DFT results

gaseous SiCl(NH3)⁺, singlet, cation of: amminechlorosilicon / ωB97X-D3(BJ) / R_Si–Cl: 2.015 Å / R_Si–N: 2.006 Å / Cl–Si–N interatomic angle: 93 degrees
W (110), bare, reaction SiMe3(NMe2) → C5H14NSi* + H* (by C-H scission; SiMe3(NMe2) = (dimethylamino)trimethylsilane), supercell area 1.13 nm², p_gas = 10 Pa / transition-state theory on optB88-vdW//r²SCAN+rVV10 (remark: r2SCAN+rVV10 missed its lab check on sticking probabilities; assumes that the H is carried off) / lg(r_net / s⁻¹) per site, competing pathways excluded, T = 150 °C: 4.4 / lg(r_net / s⁻¹) per site, competing pathways excluded, T = 250 °C: 4.2 / lg(r_net / s⁻¹) per site, competing pathways excluded, T = 350 °C: 3.4 / lg(r_net / s⁻¹) per site, competing pathways excluded, T = 450 °C: 2.7
ordered Ga₀.₁₂₅Al₀.₈₇₅N (Cm), substitutional Si on the N site, chemically ordered alloy, host site 2a with 3 Al/1 Ga coordination, d_avg = 1.91 Å, in the growth limit that most favors the defect, μ_Si = -1.24 eV and μ_N = -1.3 eV vs. the elements / r²SCAN with HSE06 band edges + a polaron self-interaction correction (remark: not checked against measurements) / formation energy E_f of the defect with charge 0 for a Fermi level at the top of the valence band: 8.73 eV / formation energy with the Fermi level at midgap: 8.73 eV
amorphous Al2O3 with 7.2 OH per nm², reaction O-H* + Mo(NMe2)4 → O-Mo(NMe2)3* + HNMe2 (Mo(NMe2)4 = tetrakis(dimethylamido)molybdenum) at a full inhibitor layer of aniline (bound by aniline + OH* → C6H6N* + H2O; 4.5 per nm²), 1.11 nm² cell, gas at 10 Pa / transition-state theory on rev-vdW-DF2//r²SCAN+rVV10 (remark: not checked against measurements; from a constrained structure, not a true saddle; its electronic state is in doubt; one patch of a glass that a learned potential made; other bonds change too; the slab has a lower form; with estimated vibrations) / log10(k/s⁻¹) from the adsorbed state at 250 °C: -99.4
RhCl(a) → Rh(a) + Cl(a) dissociation step on the Rh(111) facet / r²SCAN+rVV10//rev-vdW-DF2 (remark: this method puts whole depositions too far uphill; the slab's lower magnetic state isn't used) / surface reaction energy ΔE, each adsorbate in its own cell: -0.03 eV
Cu (111), bare, reaction HfCp2Me2 → C12H15Hf* + H* (by C-H scission; HfCp2Me2 = bis(cyclopentadienyl)dimethylhafnium), supercell area 0.88 nm², p_gas = 10 Pa / transition-state theory on r²SCAN+rVV10 (remark: this method missed its lab check on sticking probabilities; with estimated vibrations) / Arrhenius activation energy referenced to the adsorbed state at 250 °C: 1.13 eV / log10(ν / s⁻¹) of the reaction out of the adsorbed state at 250 °C: 11.5 / log10(k/s⁻¹) from the adsorbed state at 250 °C: 0.7 / log10(k_rev/s⁻¹) at 250 °C: 2.0 / log10 of the reaction probability per surface collision at 250 °C: -8.4
the asymmetric 39° grain boundary (2 -1 2)/(3 -7 14) in C11b WSi2 / LAK + Landauer transport (remark: the same calculation in r2SCAN missed its lab check on pure metals' clean boundaries; a lower structure may exist; sensitive to the cell, as the crystal has few channels) / resistance–area product (RA): 13.1 fΩ m² / electron reflection coefficient R (mean), (2 1̄ 2) side incidence: 64.1 % / electron reflection coefficient R (mean), (3 7̄ 14) side incidence: 65.9 % / specific Landauer conductance (per unit area): 0.04961 ×10¹⁵ S/m²
a-InGaZnO₄ (cooling rate 270 K/ps), O atom (bonded to 1 In, 1 Ga and 1 Zn; to 2 In, 1 Ga and 1 Zn without the defect; 3.84 Å from the defect) at an O vacancy holding two H (charge 0; as two H on metals; the missing O was bonded to 2 Ga and 1 Zn; nearest metals Zn at 1.8 Å, Ga at 2.0 Å, Ga at 2.2 Å, In at 3.6 Å and Zn at 3.7 Å) / HSE06 on r²SCAN geometries (remark: such values missed their lab check; a learned potential made the glass; includes a lasting rearrangement of the glass; the sign means little, as η is near 1) / oxygen-17 quadrupolar coupling C_Q: -2.80 MHz
the reaction HN(CH3)2* → N(CH3)2* + H* on Mo(110) / r²SCAN+rVV10//rev-vdW-DF2 (remark: not checked against measurements) / surface reaction energy ΔE, each adsorbate in its own cell: -0.82 eV
Ta((CH3)3CN)(NH) adsorbed on N-terminated ε-TaN(10-11) / rev-vdW-DF2 / nearest surface N distance from adsorbate Ta: 2.09 Å / minimum Ta-Ta bond length between adsorbate and surface: 2.79 Å / nearest surface Ta distance from adsorbate N: 2.04 Å / length of the longest C-C bond within the adsorbed species: 1.54 Å / longest Ta-N bond length in the adsorbate: 2.04 Å / d(C–N) in the adsorbate: 1.48 Å
interface-adjacent O vacancy in the SiO₂/4H-SiC(112̄0) heterostructure, 4.7 Å deep in the a-SiO₂ layer measured from interface 2, bonded to 2 Si / HSE06 (remark: one site in one model; a metastable level; not converged with the cell's size; this method missed its lab check; includes rebonding) / ΔQ between the relaxed geometries of charge states +2 and +1: 12.5 amu^½ Å
amorphous In-Ga-Zn oxide (In:Ga:Zn = 1:3:2), Zn atom (bonded to 4 O; 3.63 Å from the defect) at interstitial H (charge -1; as a hydroxyl; nearest metals Zn at 2.4 Å, In at 2.7 Å, In at 2.8 Å, Ga at 2.8 Å and Ga at 3.0 Å) / r2SCAN (remark: not checked against measurements; a learned potential made the glass; it may ionize in a larger cell; metals trap two of the electrons, and in HSE06 such forms are almost never as stable as charge +1; without the cell's charged background, about 0.2 eV higher per unit of positive charge; with the core hole its sign may differ) / initial-state Zn 1s core-level shift (CLS) from the mean Zn binding energy in the defect-free film: -0.03 eV / Zn 1s binding energy shift without final-state effects, relative to the same atom in the absence of the defect: 0.07 eV
amorphous SiO2 with 4.1 OH per nm², tetraisopropoxohafnium adsorbed on a full inhibitor layer of bis(dimethylamino)dimethylsilane (bound by SiMe2(NMe2)2 + H* → SiC4H12N* + C2H7N; 2.1 per nm²), less one molecule per cell,, 1.45 nm² cell, gas at 10 Pa / transition-state theory on rev-vdW-DF2//r²SCAN+rVV10 (remark: not checked against measurements; crowded by its periodic images; one patch of a glass that a learned potential made; the reference layer relaxed to a lower form; the slab has a lower form; with estimated vibrations) / base-10 logarithm of the equilibrium fractional coverage of the intact adsorbate at 250 °C, without reactions: -6.5
amorphous SiOCN (hydrogen content 11 at.%, cell composition Si₄₀O₄₀N₁₈C₁₀H₁₄), one Ar atom, most stable site in a single supercell, center 2.72 Å from the nearest unperturbed host atom, shortest guest–host distance d(Ar–H) = 2.73 Å / r²SCAN on r²SCAN+rVV10 geometries (remark: not checked against measurements; the glass is a bond-switching model) / incorporation energy E_inc (free-gas reference, negative means bound): -0.09 eV
CoCp2 adsorbed on bare Pt(111), coverage 0.94 per nm², reacted: split into CoC10H9 (on Pt) and H (on Pt), 1 C-H bond opened / vdW-DF2 (remark: the same calculation in r2SCAN+rVV10 missed its lab check; other products may be lower) / E_ads for reactive adsorption from the gas phase (negative if exothermic): -1.70 eV
4H-carborundum (P6₃mc), substitutional Sr on the Si site, Wyckoff 2a site, 4-fold coordinated by C, mean neighbour distance 1.88 Å / HSE06 (remark: the host's gap may be too narrow) / (2+/+) CTL above the VBM: 0.33 eV / (2+/+) CTL below the CBM: 2.81 eV / (+/0) CTL above the VBM: 0.78 eV / (+/0) CTL below the CBM: 2.35 eV / (0/−) CTL above the VBM: 1.17 eV / (0/−) CTL below the CBM: 1.97 eV
Pca2_1 HfO₂ (011) slab in vacuum (8 cation layers), polar c axis, 3 O adsorbed as peroxide per 37 Å² cell on each surface / r²SCAN+rVV10 (remark: not checked against measurements; rough) / triplet–singlet energy difference (positive when the singlet is lower): 3.5 eV
the second transition state in the aqueous cleavage of the Si-O bond of Si(OH)2F-OSiH3 (a cluster model of SiO2) by OH⁻, 3 further explicit waters, etchant at 1 mol/L, associative path; at this point: Si-O breaks / B3LYP-D4/C-PCM / Si–O_LG distance (LG: leaving group): 2.361 Å / imag. freq. (abs. value): 110 cm^-1
one He atom on free-standing monolayer 1H-MoS2 with two S vacancies, one in each face and as close as they can be / transition-state theory on r²SCAN+rVV10 (remark: not checked against measurements; bonds of the sheet break open; rough, by a factor of ten or more; no tunnelling) / log10(rate/s⁻¹) for single-pore barrier crossing from the gas (p = 1 bar, T = 25 °C): -62.3 / log10 of the pre-exponential factor in s⁻¹ for permeation per pore from the gas at 1 bar and 25 °C: 5.6 / log10(rate/s⁻¹) for single-pore barrier crossing from the gas (p = 1 bar, T = 400 °C): -23.9 / log10 of the pre-exponential factor in s⁻¹ for permeation per pore from the gas at 1 bar and 400 °C: 6.2
the aqueous cleavage of the Si-H bond of Si(GeH3)(SiH3)(OH)-H (a cluster model of SiGe) by OH⁻, 3 further explicit waters, etchant at 1 mol/L, associative path / ωB97M-V/SMD//B3LYP-D4 (remark: this method missed its lab check) / Gibbs energy of activation at 25 °C taken as the largest increase from the reactants or any preceding minimum: 50.5 kJ mol⁻¹ / per-bond log10 TST rate (rate in s⁻¹) for 1 M etchant at T = 25 °C: 3.9 / log10 of the bimolecular Eyring rate constant per bond (L mol⁻¹ s⁻¹, 25 °C, dilute limit): 6.3
gas-phase ion-pair formation e⁻ + V(OMe)4 → V(OMe)3⁺ + OCH3⁻ + e⁻ / B2GP-PLYP-D3(BJ)//ωB97X-D3(BJ) (remark: not checked against measurements) / 0 K thermochemical limit for the reaction: 8.44 eV
zinc-blende Ge₀.₅Si₀.₅, substitutional Bi on the Si site / HSE06 / d_min(Bi–Ge), q = +1: 2.63 Å / displacement of Bi from the lattice site in charge state +1: 0.06 Å
a-MoO₃ with 4.1 OH/nm² (Mo native oxide model), reaction Ru(EtCp)(NC4H4) → RuC11H13N(H)* (in which the surface's O-H bond parts, with what it took from the surface in brackets; Ru(EtCp)(NC4H4) = (ethylcyclopentadienyl)(pyrrolyl)ruthenium), supercell area of 1.46 nm² / r²SCAN+rVV10 (remark: one patch of a glass that a learned potential made) / newly formed N-H bond length in the product: 1.04 Å
gas-phase reaction HfCp2Me2 → HfCpMe2 + Cp / a collision-limit estimate on ωB97M(2)//PBE0-D3(BJ) (remark: not checked against measurements) / log10 of the upper-bound first-order rate constant (s⁻¹) in the high-pressure limit at 200 °C: -28.5 / log10 of the upper-bound first-order rate constant (s⁻¹) in the high-pressure limit at 300 °C: -19.8 / log10 of the upper-bound first-order rate constant (s⁻¹) in the high-pressure limit at 400 °C: -13.7
hydrogen-covered Si₀.₂₅Ge₀.₇₅ (001) surface with 2×1 periodicity, apart from the reaction site, reaction SiHCl3(g) → SiHCl2* + Cl* (dissociative adsorption) at the two atoms of one dimer (bare Si and bare Si), surface supercell of 2.51 nm² / r²SCAN+rVV10 (remark: not checked against measurements; one random arrangement of the alloy) / adsorption energy prior to reaction, negative for binding: -0.39 eV / energy of reaction, from isolated reactants to product: -2.38 eV
a 4-atom Ni cluster on TiN(111), with a full layer of O in the places of the next N, lowest flat-lying form / r²SCAN+rVV10 (remark: an idealized termination) / d_min(Ni-Ni) in the cluster: 2.26 Å / nearest-neighbor distance to a surface O atom: 1.86 Å / Q_Bader of the cluster: 1.48 e / μ_spin(cluster), Hirshfeld: 4.2 μ_B / adhesion energy relative to the free cluster frozen in its supported geometry (positive = bound): 4.77 eV
gas-phase dissociative ionization e⁻ + InCl2(SMe) → InCl(SMe) + Cl⁺ + 2 e⁻ / B2GP-PLYP-D3(BJ)//ωB97X-D3(BJ) (remark: not checked against measurements) / 0 K thermochemical limit for the reaction: 16.59 eV
β-Si₃N₄(0001) with surface densities of 6.0 nm⁻² for NH₂ and 6.0 nm⁻² for NH, band of the antisymmetric Si-N stretch of N bonded to Hf and two Si (one mode per cell) at the reacting site after the step N-HfCl3* + NH3 → N-HfCl2(NH2)* + HCl (earlier: HfCl4 binds at N-H and loses Cl as HCl), simulation cell of 1.5 nm² / PBEsol (remark: the product may have lower forms) / avg. bond length (stretching bonds): 1.700 Å
GaN (gallium mononitride), substitutional Sc on the Ga site paired with a vacancy on the Ga sublattice, overall spin moment 2 μB when the defect charge is -1, 1 μB when it is -2 / HISS (remark: this method missed its lab check) / (−/2−) CTL above the VBM: 2.25 eV / (−/2−) CTL below the CBM: 1.81 eV
gaseous MoO(Me-amd)2, name: bis(N,N'-dimethylacetamidinato)oxomolybdenum / PBE0-D3(BJ)//ωB97X-D3(BJ) (remark: not checked against measurements) / vertical IP: 5.69 eV / adiabatic IE: 5.50 eV
reaction Ni(CH2CHCH2)(Cp)* → Ni(cyclo[CCHCHCHCH])(CH2CHCH2)* + H* on Al/Ni-terminated NiAl(110) precovered with 12.8 Al per nm², A = 0.94 nm² / RPBE//rev-vdW-DF2 (remark: the surface itself rearranges; an adsorbed state may be short-lived) / reverse barrier referenced to the products adsorbed separately: 1.70 eV
In-Ga-Zn oxide (amorphous, 1:4:1 metal atomic ratio), In atom (bonded to 5 O at 2.02 to 2.56 Å), no defects, quench #1 / r²SCAN with semicore states (remark: such values missed their lab check, which had only other elements; a learned potential made the glass) / C_Q(¹¹⁵In): 299 MHz